Calculated properties

With transition-state theory on HSE06-D3(BJ)//r2SCAN+rVV10, we obtain for the reaction O-[C5H13O2Si]* + MoF6 → O-MoF5* + [C5H13O2Si]F at a full inhibitor layer of trimethoxy(propyl)silane (bound by Si(nPr)(OMe)3 + H* → SiC5H13O2* + CH4O; 2.8 per nm²) on amorphous SiO$_2$ with 4.1 OH/nm² (1.45 nm² cell, gas at 10 Pa) (remark: not checked against measurements; an unconfirmed saddle; one patch of a glass that a learned potential made; the slab has a lower form; with estimated vibrations) a log10 of the net rate per site in s⁻¹ at 250 °C, ignoring competing reactions of -13.7, a log10 of the net rate per site in s⁻¹ at 400 °C, ignoring competing reactions of -10.4 and a log10 of the net rate per site in s⁻¹ at 550 °C, ignoring competing reactions of -8.3.